Crystal & Theory & Remark & Result \\
\hline
IrSn/silicon(100) Schottky junction & r2SCAN with HSE06 band edges & this method failed its lab check & n-SBH 0.62 eV; p-SBH 0.50 eV \\
rhombohedral sodium nitrate (10$\bar{1}$1) on top of pyroxene-type BiGaO$_{3}$(001) & r2SCAN+rVV10 & - & interface separation energy 0.54 J m-2; d$_{min}$ (film–substrate) 2.15 Å; dipole potential step across the interface -1.22 eV \\
tetragonal K$_{2}$HgO$_{2}$(001) grown on cubic titanium nickel tin (100) & r2SCAN+rVV10 with HSE06 band edges & - & VBO (film − the substrate) -2.05 eV; CBO (film − the substrate) 0.64 eV \\
largely disordered NbTl/hafnium silicate stack, with 7 O/nm² at the interface & r2SCAN with HSE06 band edges & a learned potential made the glass; doubtful & p-SBH 4.204 eV \\